{"formula": "rock-salt MgO with 2 Be for Mg in 16 formula units", "case": "one quasi-random cell, (111) film at +1% biaxial strain, space group P1, pseudocubic axes a ≤ b ≤ c", "xc": "GGA-PBEsol", "remark": "not checked against measurements", "lattice parameter a [angstrom]": 4.207, "lattice parameter b [angstrom]": 4.208, "c-axis length [angstrom]": 4.227, "formula-unit volume [Å^3]": 18.70, "maximum deviation of the cell angles from 90° [deg]": 1.1}
{"formula": "wurtzite GaN with Y on 33.3% of the cation sites", "case": "(0001) film at -1% biaxial strain, one quasi-random Ga32Y16N48 cell", "xc": "r²SCAN", "remark": "not checked against measurements", "lattice parameter a [angstrom]": 3.371, "unit-cell parameter c [angstrom]": 5.371}